DFT results

When Se3Sn3Te [#11] is calculated with GGA-PBEsol, the cell volume per atom is 29.2 Å3/atom.
We ran MACE-MPA-0 (machine-learned potential) on Ge3Ni6SiTi [#187] and found that its cell volume per atom is 12.7 Å3/atom.
We ran PET-MAD-S 1.6 (machine-learned potential) on Ba2HfZrF12 [C222] and found that its cell volume per atom is 14.9 Å3/atom.
When AlIr6Nb2Si3 [#107] is calculated with GAM, the cell volume per atom is 13.9 Å3/atom.
We ran GGA-PBEsol on LaNi4Zn2 [#139] and found that its cell volume per atom is 13.8 Å3/atom.
When ordered In0.5Ga0.5As0.5Sb0.5 [#99] is calculated with r2SCAN+SOC, the cell volume per atom is 26.0 Å3/atom.
When Ca3V2O8 [R-3m] is calculated with r²SCAN, the cell volume per atom is 12.8 Å3/atom.
When CoHfMoTi [#216] is calculated with GGA-PBEsol, the cell volume per atom is 15.1 Å3/atom.
We ran SevenNet-l3i5 (machine-learned potential) on Pd2ScY [#225] and found that its cell volume per atom is 20.1 Å3/atom.
When CdPb2S3 [#44] is calculated with r²SCAN, the cell volume per atom is 25.5 Å3/atom.
We ran r²SCAN on CaCl6CsMn [#5] and found that its cell volume per atom is 33.5 Å3/atom.
We ran HSE06 on ordered Mg0.5Cd0.5Se [#8] and found that its cell volume per atom is 27.6 Å3/atom.
When GeLi2RaSe4 [#121] is calculated with PET-MAD-S 1.6 (machine-learned potential), the cell volume per atom is 27.4 Å3/atom.
We ran GGA-PBEsol on FeO6Sb2 [#136] and found that its cell volume per atom is 11.6 Å3/atom.
When Mg8LaSb6 [R-3] is calculated with GGA-PBEsol, the cell volume per atom is 26.9 Å3/atom.
When Ba4CaO6Sr [#12] is calculated with LDA, the cell volume per atom is 18.4 Å3/atom.